Computed values

compound, method, remark, adsorption energy relative to the free atom (negative = bound) [eV]
"single Ni adatom on Si(100)-(2×1), with one OH and one H on each dimer, and every OH on the same side of the row", HSE06+D3(BJ)//r2SCAN+rVV10, "the same calculation in r2SCAN+rVV10 missed its lab check on metal adatoms; it lies within the top layers, so is no ordinary adatom", -3.190
one adsorbed W atom on a (111)-oriented Al substrate compressed by 1.5% along both in-plane directions, RPBE, "the same calculation in r2SCAN+rVV10 missed its lab check on metal adatoms; the adatom is metastable, as it's lower once it enters or rearranges the surface", -3.571